When Ga substituting for Si (site 1 of 2) in ordered Ge₁.₅Si₁.₅N₄ in C2, no. 5 (1 in every 6 substituted) is calculated with LDA, the net spin magnetisation per cell is 1 μ_B and the maximum spin magnetic moment on a single atom is 0.110 μ_B.